| crystal | case | functional | remark | Vineyard prefactor for hopping along [-110] [THz] | modulus of the imaginary normal-mode frequency at the saddle-point configuration, jump along [-110] [THz] |
|---|---|---|---|---|---|
| the Si vacancy on Mo/Si-terminated C11b MoSi2(110) | ideal cut | r2SCAN meta-GGA | not checked against measurements; this ideal face wouldn't be stable in equilibrium | 4.1 | 1.1 |